1. PtZn₃ [I4/mmm], (100) slab, 5.7 Å thick film: GGA-PBEsol surface energy 1.41 J/m2
2. La₂PdAl₂ [C2/m], (110) slab, 8.4 Å thick film: OFR2 (remark: doubtful: it includes the strain energy of another functional's geometry) surface energy 1.07 J/m2
3. RbRuF₆ [R-3m], (11-20) slab, 11.7 Å thick film: HSE06 hybrid DFT surface energy 0.07 J/m2
4. Sc₆ZnTe₂ [P-62m], (10-10) slab, 13.3 Å thick film: GGA-PBEsol surface energy 1.04 J/m2
5. Ti₃MoC₄ [R-3m], (11-20) slab, 7.6 Å thick film: MACE-MPA-0 (machine-learned potential) surface energy 3.09 J/m2
6. ScRh2Si2 [I4/mmm], (100) surface, 3.9 Å film: r2SCAN meta-GGA surface energy 2.02 J/m2
7. PdNi₄S₈ [F-43m], (001) slab, 4.7 Å thick film: WC (remark: doubtful: it includes the strain energy of another functional's geometry) surface energy 0.43 J/m2
8. MnGa3 [P42/mnm], (100) surface, 6.2 Å film: r2SCAN meta-GGA (remark: doubtful) surface energy 1.25 J/m2
9. SrZnIn₂Sn [I4mm], (100) slab, 9.5 Å thick film: GGA-PBEsol surface energy 0.60 J/m2
10. Ta₇Cr₆ [R-3m], (10-11) slab, 4.2 Å thick film: HSE06 hybrid DFT (remark: doubtful: it includes the strain energy of another functional's geometry) surface energy 3.33 J/m2
11. ordered In₀.₅Ga₀.₅F₃ [R-3], (11-20) slab, 10.3 Å thick film: HISS (remark: doubtful: it includes the strain energy of another functional's geometry) surface energy 0.78 J/m2
12. CdHg₂Zn₂Se₅ [I-4m2], (100) slab, 6.3 Å thick film: r2SCAN meta-GGA surface energy 0.33 J/m2
13. Cs₃PtO₄ [I4/mmm], (100) slab, 16.8 Å thick film: SOGGA (remark: doubtful: it includes the strain energy of another functional's geometry) surface energy 0.40 J/m2
14. CaAuIn [Pnma], (100) surface, 10.9 Å film: r²SCAN+D4 surface energy 0.99 J/m2
15. RuIn3 [P42/mnm], (100) surface, 10.5 Å film: MACE-MPA-0+D3(BJ) (machine-learned potential) surface energy 1.55 J/m2
16. KCaBr₃ [R-3], (10-11) slab, 12.5 Å thick film: MS2 (remark: doubtful: it includes the strain energy of another functional's geometry) surface energy 0.23 J/m2